{"formula": "nitrogen incorporated in place of oxygen in an amorphous Ga-Zn-O network (Ga-to-Zn ratio of 5 to 1)", "case": "on a threefold O site with Ga (1.81, 1.92 Å) and Zn (2.02 Å) neighbors in the defect-free host, Fermi energy at the conduction band edge, with respect to ½N2 and ½O2", "xc": "DFT-HSE06", "remark": "a learned potential made the glass; not checked against measurements, and a related check on crystals missed; one site in one model", "formation energy (charge +1) [eV]": 6.00, "formation energy (charge -1) [eV]": 2.97}
{"formula": "a-InGaZnO (In:Ga:Zn = 2:1:3)", "case": "In atom (neighbours O at 1.98, 2.05 and 2.06 Å; nearest metal Ga at 3.29 Å; 2.38 Å from the defect) at an O vacancy (charge +2; the missing O was bonded to 2 In and 2 Zn; nearest metals In at 2.4 Å, In at 2.4 Å, Zn at 2.6 Å, Zn at 3.4 Å and Zn at 3.5 Å)", "xc": "DFT-r2SCAN", "remark": "not checked against measurements; a learned potential made the glass; without the cell's charged background, about 0.2 eV higher per unit of positive charge; with the core hole its sign may differ", "initial-state In 1s binding-energy shift (relative to its element's mean in the defect-free film) [eV]": 1.46, "initial-state In 1s binding-energy shift (relative to the same atom without the defect) [eV]": 1.19}